Compound; Symmetry; System; Method; Result; expt.
antimony selenoiodide; Pnma; Sb-site Pb, 25% Pb-doped; PBE+D3(BJ); "lattice parameter a 8.849 Å; b-axis lattice constant 4.060 Å; lattice parameter c 10.45 Å; average of the 5 shortest interatomic distances from the doping site 3.117 Å; ΔV/V (per-atom volumes) 1.831 %"; -
Mo3CP2; R32; C-site B, 1 out of 4; DFT (PBEsol); "lattice parameter a 5.402 Å; lattice parameter c 9.192 Å; average of the 6 shortest interatomic distances from the doping site 2.359 Å; ΔV/V (per-atom volumes) 0.562 %"; -
Nb3N5; Cmcm; -; DFT (PBE); "lattice parameter a 3.887 Å; b-axis lattice constant 10.32 Å; lattice parameter c 10.34 Å; crystal density 5.584 g/cm³; mean nearest-neighbor separation 1.992 Å; shortest interatomic distance 1.940 Å"; -
lanthanum gallium aluminum oxide La2GaAlO6; R-3; La-site Sr, 1 out of 6; DFT (PBE); "lattice parameter a 5.510 Å; lattice parameter c 13.32 Å; average of the 3 shortest interatomic distances from the doping site 2.545 Å; ΔV/V (per-atom volumes) 0.106 %"; -
zinc-blende CdS; F-43m; -; DFT (PBEsol); "lattice parameter a 5.824 Å; crystal density 4.857 g/cm³; mean nearest-neighbor separation 2.522 Å; average nearest-neighbor distance around Cd (CN = 4) 2.522 Å"; a = 5.82 Å (zincblende, 300 K), density 4.82 g/cm³ (cubic)
WMoSSe3; P3m1; Mo-site Nb, 1 out of 4; PBE+D3(BJ); "lattice parameter a 3.264 Å; lattice parameter c 12.52 Å; average of the 6 shortest interatomic distances from the doping site 2.555 Å; ΔV/V (per-atom volumes) 0.494 %"; -
NbMoAs4; C2/m; -; DFT (PBE); "lattice parameter a 9.182 Å; b-axis lattice constant 3.417 Å; lattice parameter c 6.837 Å; crystal density 8.142 g/cm³; mean nearest-neighbor separation 2.773 Å; lattice parameter β (conventional cell) 111.7 °"; -
B20 cobalt monosilicide; P2_13; -; DFT (PBE); lattice parameter a 4.431 Å; a = 4.447 Å (FeSi type (B20), X-ray diffraction)